Compound & Symmetry & System & Functional & Remark & DOS within ~0.2 eV of E$_F$ [states/eV per atom] \\
\hline
Ti$_2$TaBi & - & (110) film, approximately 12 Å thick, with Sb on the outermost Bi sites & r²SCAN & - & 0.785 \\
Mg$_2$Pd & I4/mcm & - & mBEEF & doubtful & 0.243 \\